Calculated properties

rhombohedral Pb5SSe2Te2(11-20) surface (space group R3m, rhombohedral), 8.8 Å thin film / GGA-PBEsol / ionization energy 4.8 eV
Pt3Se4S2, free-standing 2D crystal / revPBE (remark: doubtful: it includes the strain energy of another functional's geometry) / energy of mixing from PtSe2 and PtS2 as such sheets 5.308 meV/atom
monoclinic ScTaO4 (space group P2_1, monoclinic) / MACE-MPA-0 (machine-learned potential) / formation energy -3.3 eV per atom
CsKAgInCl6 (space group F-43m) / PET-OMAD-S (machine-learned potential) / volume 28 Å³ per atom
tetragonal SrSi2(110) surface (space group I4_1/amd, tetragonal), 6.1 Å thin film / vdW-DF-cx / work function 3.1 eV
α-SnO (space group P4/nmm, tetragonal), free-standing 2D crystal, 4-layer stack / rev-vdW-DF2 / cleavage energy 0.4 J/m²
hexagonal In2GaAlO6 (space group P-6m2, hexagonal), neutral oxygen-site vacancy (V_{O}) (next to 1 Al), pure-element reservoirs, 30-atom supercell / r²SCAN (remark: doubtful: it includes the strain energy of another functional's geometry) / formation energy 5.1 eV
monoclinic Nb4As3P (space group C2, monoclinic), selenium on the arsenic site (Se_{As}) (site 2 of 2), 1-in-12 replacement / r²SCAN / lattice constant a 4.849 Å / lattice constant b 11.69 Å / lattice constant c 4.850 Å / mean distance from the doped site to its 6 nearest neighbours 2.607 Å / change in volume per atom 0.028 %
Nb2WMoS8 (space group Pmm2), In substituting for Nb (site 2 of 2), 1 in 4 / r²SCAN+rVV10 (remark: doubtful: the cells may differ in a second way, such as a distortion that only some of them made, so their differences needn't come from the stated change) / density of states within about 0.4 eV of the Fermi level 0.215 states/eV per atom
θ-Al2O3(001) surface (space group C2/m, monoclinic), 11.0 Å thin film / GGA-PBE / surface energy 1.4 J/m²; vs experiment: Al2O3 (phase not stated): mean surface energy = 0.905 J/m² (polycrystal)
Mo4Se5STe2, free-standing 2D crystal / PET-OMAD-S (machine-learned potential) / energy of mixing from Mo2S3Te and Mo2Se3Te as such sheets 1.951 meV/atom
orthorhombic NbVO5(100) surface (space group Pmn2_1, orthorhombic), 9.3 Å thin film / GGA-PBE / electron affinity 5.0 eV
monoclinic GeBiTe2(110) surface (space group P2/m, monoclinic), 9.2 Å thin film / GGA-PBE (remark: doubtful) / density of states within about 0.2 eV of the Fermi level 0.569 states/eV per atom
monoclinic Si3GeC2 (space group Cm, monoclinic) / GGA-PBE (remark: doubtful: it includes the strain energy of another functional's geometry) / energy of mixing from SiGe and SiC in the Imm2 structure 76.01 meV/atom
trigonal MgCd5O6 (space group P31m, trigonal) / GGA-PBEsol / density 6.106 g/cm³ / mean distance to the nearest neighbour 2.101 Å / lattice constant a 6.169 Å / lattice constant c 5.631 Å / mean distance from Cd to its 4 nearest neighbours 2.198 Å
monoclinic In2Ga2As3Sb(010) surface (space group Cm, monoclinic), 4.2 Å thin film / PET-OMAD-S (machine-learned potential) / surface energy 0.4 J/m²
rock-salt VC / DFT-LDA / density of states within about 0.4 eV of the Fermi level 0.543 states/eV per atom
wurtzite CdTe (space group P63mc), (10-10) surface, 16.2 Å film / GGA-PBE / ionization energy 5.3 eV; vs experiment: CdTe (phase not stated): ionisation energy = 5.78 eV (photothreshold)
rhombohedral Hg2AsI(11-20) surface (space group R3m, rhombohedral), 6.8 Å thin film / PBE+D3 / calculated band gap 1.7 eV
rhombohedral KYF2I2 (space group R3m, rhombohedral) / r²SCAN+rVV10 / calculated widest gap near the Fermi level 0.596 eV / calculated gap between filled and empty levels 0.596 eV
monoclinic W3MoS4Te4 (space group Pm, monoclinic), phosphorus on the sulfur site (P_{S}) (site 2 of 4), 1-in-8 replacement / r²SCAN+D3(BJ) / lattice constant a 6.119 Å / lattice constant b 3.309 Å / lattice constant c 13.12 Å / mean distance from the doped site to its 3 nearest neighbours 2.410 Å / change in volume per atom -1.448 %
monoclinic PbSnO2 (space group P2_1/m, monoclinic), free-standing 2D crystal, 2-layer stack / DFT-LDA / electron affinity 3.0 eV
ZnCdSn2As2P2 (space group P1) / r²SCAN / density 5.133 g/cm³ / mean distance to the nearest neighbour 2.470 Å / lattice constant a 5.886 Å / lattice constant b 5.889 Å / lattice constant c 7.170 Å / mean distance from Zn to its 4 nearest neighbours 2.438 Å
orthorhombic GeSiO4 (space group Cmmm, orthorhombic) / GGA-PBE / lattice constant a 6.144 Å / lattice constant b 6.207 Å / lattice constant c 2.809 Å